Calculated properties

monoclinic InSbTe2 (C2/m) | HSE06 | average nearest-neighbor distance at the 4-coordinate Te site: 3.043 Å
monoclinic Zn4CdMgTe6 (Cm) | HSE06 | average nearest-neighbor distance at the 4-coordinate Te site: 2.717 Å